Within rev-vdW-DF2, Ti(NH2)F4(ads) → Ti(NH)F4(ads) + H(ads) on TiN(100) with mixed N/Ti termination is found to have a N-H bond length in the transition state (breaking bond) of 1.41 Å, a ν_imag of the transition state (magnitude, slab frozen) of 1356 1/cm, a q_Bader(ads) at the TS of -1.05 e and a zero-point energy correction to the forward activation energy of -0.16 eV.

H loss from adsorbed Mo(NH2)Br to give Mo(NH)Br* and H* on β-Mo2N(001) with Mo/N termination was studied in rev-vdW-DF2, where its N-H bond length in the transition state (breaking bond) equals 1.43 Å, its ν_imag of the transition state (magnitude, slab frozen) equals 1336 1/cm, its q_Bader(ads) at the TS equals -0.65 e and its zero-point energy correction to the forward activation energy equals -0.21 eV.

the reaction Ta((CH3)3CNH)(NH)* → Ta((CH3)3CN)(NH)* + H* on N-terminated ε-TaN(10-11) was studied in rev-vdW-DF2, where its N-H bond length in the transition state (breaking bond) equals 1.38 Å, its ν_imag of the transition state (magnitude, slab frozen) equals 1104 1/cm, its q_Bader(ads) at the TS equals 0.01 e and its zero-point energy correction to the forward activation energy equals -0.17 eV.